Crystal, Case, Functional, Magnetic moment enclosed by the atom-centred spheres of the SiH₂F at a simulation time of 11.8 fs [μ_B], Magnetic moment enclosed by the atom-centred spheres of the SiH₂F at a simulation time of 23.8 fs [μ_B], Magnetic moment enclosed by the atom-centred spheres of the SiH₂F at a simulation time of 38.8 fs [μ_B], Magnetic moment enclosed by the atom-centred spheres of the SiH₂F at a simulation time of 55.3 fs [μ_B], Magnetic moment enclosed by the atom-centred spheres of the SiH₂F at a simulation time of 77.8 fs [μ_B], Magnetic moment enclosed by the atom-centred spheres of the SiH₂F at a simulation time of 109.3 fs [μ_B]
H-terminated Si(110) (one H per surface Si) after addition of 3.2 HF per nm², "recoil ejection of SiH2F from the surface, recoil: 5.3 eV to whole SiH₂F, direction: outward normal, surface attachment: 1 Si-Si bond, depth of group's Si below highest atom: 0.95 Å, cell: 1.25 nm², temperature: 0 K, one trajectory", r2SCAN molecular dynamics, 0.00, 0.00, 0.00, 0.00, 0.00, 0.33